Computed values

Calculations on the (111) surface of TaW in Cmmm with r²SCAN yield a surface energy per unit area of 3.02 J/m2.
Calculations on the Y3GeN2 (001) surface in C2/m with r²SCAN yield a surface energy per unit area of 1.25 J/m2.
Calculations on the (001) surface of PdV47N24 in Cm with r²SCAN yield a surface energy per unit area of 2.92 J/m2.
Calculations on the CdNiFe4O8 (01-12) surface in R3m with r2SCAN+U yield a surface energy per unit area of 1.12 J/m2.
Calculations on the (10-1) surface of In5Sn6 in C2/m with RPBE yield a surface energy per unit area of 0.23 J/m2.
Calculations on the OsMo17N36 (10-1) surface in Cm with r²SCAN (remark: may be polar) yield a surface energy per unit area of 2.13 J/m2.
Calculations on the (102) surface of Ta4GaB in P4/nbm with r²SCAN yield a surface energy per unit area of 2.98 J/m2.
Calculations on the AgIn2AsSe2 (010) surface in Cc with r²SCAN yield a surface energy per unit area of 0.45 J/m2.
With GGA-PBEsol, we obtain for the (100) surface of TaTe4 in P4/mcc a surface energy per unit area of 0.15 J/m2.
With r2SCAN+U+rVV10, we obtain for the (211) surface of NdVO3 in Pnma a surface energy per unit area of 1.68 J/m2.
Calculations on the ZrGeTe4 (010) surface in Cmc21 with r2SCAN+D4 yield a surface energy per unit area of 0.15 J/m2.
Calculations on the (110) face of hafnium oxide (HfO2) in Pca21 with r2SCAN+rVV10 yield a surface energy per unit area of 2.03 J/m2.